Crystal & Symmetry & Method & Result \\
\hline
tetragonal Cu$_{2}$AuPS$_{4}$ & #121 & r2SCAN & occupied S 3p band center relative to the valence band maximum -4.51 eV \\
monoclinic Bi$_{3}$Se$_{4}$Br & #12 & r²SCAN+rVV10 & occupied Br 4p band center relative to the valence band maximum -2.27 eV \\
orthorhombic CsAuPaS$_{3}$ & #63 & r²SCAN+rVV10 & occupied Pa 5f band center relative to the valence band maximum -1.20 eV; occupation n_3p per S atom 4.6; occupied S 3p band center relative to the valence band maximum -3.88 eV \\
orthorhombic KCuPaS$_{3}$ & #63 & r2SCAN & occupied Pa 5f band center relative to the valence band maximum -1.26 eV; occupation n_3p per S atom 4.7; occupied S 3p band center relative to the valence band maximum -3.99 eV \\
monoclinic In$_{2}$Te$_{2}$Se & #9 & r²SCAN+rVV10 & occupied Te 5p band center relative to the valence band maximum -2.33 eV; occupation n_4p per Se atom 4.6; occupied Se 4p band center relative to the valence band maximum -1.82 eV \\
orthorhombic KBi$_{2}$CuS$_{4}$ & #36 & r2SCAN & occupied Cu 3d band center relative to the valence band maximum -1.60 eV; occupation n_3p per S atom 4.8; occupied S 3p band center relative to the valence band maximum -2.94 eV \\
monoclinic Tl$_{2}$Y$_{2}$HfSe$_{6}$ & #12 & r²SCAN+rVV10 & occupied Se 4p band center relative to the valence band maximum -2.48 eV \\
orthorhombic Cl4 Cu1 K2 Tl1 & Cmcm & r²SCAN+rVV10 & occupied Cu 3d band center relative to the valence band maximum -0.54 eV; occupation n_3p per Cl atom 5.7; occupied Cl 3p band center relative to the valence band maximum -3.31 eV \\
cubic Fr$_{2}$AgGaCl$_{6}$ & #225 & r²SCAN+rVV10 & occupied Cl 3p band center relative to the valence band maximum -1.94 eV \\
rhombohedral TlAgGa$_{2}$Cl$_{8}$ & #148 & r²SCAN+rVV10 & occupied Ga 4s band center relative to the valence band maximum -8.50 eV; occupation n_4p per Ga atom 1.5; occupation n_3p per Cl atom 5.4; occupied Cl 3p band center relative to the valence band maximum -2.35 eV \\
rhombohedral CsNaSn$_{2}$Br$_{6}$ & #146 & r²SCAN+rVV10 & occupied Br 4p band center relative to the valence band maximum -2.91 eV \\
triclinic ordered GeSe$_{0.875}$S$_{0.125}$ & #2 & r²SCAN+rVV10 & occupied S 3p band center relative to the valence band maximum -3.58 eV \\
monoclinic In$_{3}$TiCl$_{6}$ & #14 & r²SCAN+U+rVV10 & occupied Cl 3p band center relative to the valence band maximum -3.51 eV \\
monoclinic RbAcSnSe$_{3}$ & #11 & r²SCAN+rVV10 & occupied Sn 5s band center relative to the valence band maximum -5.92 eV; occupation n_5p per Sn atom 2.0; occupation n_4p per Se atom 4.7; occupied Se 4p band center relative to the valence band maximum -1.88 eV \\
monoclinic BaGeSe$_{2}$ & #15 & r²SCAN+rVV10 & occupied Se 4p band center relative to the valence band maximum -1.98 eV \\
Ba2YAg5Se6 & C2/m & r²SCAN+rVV10 & occupied Se 4p band center relative to the valence band maximum -2.61 eV \\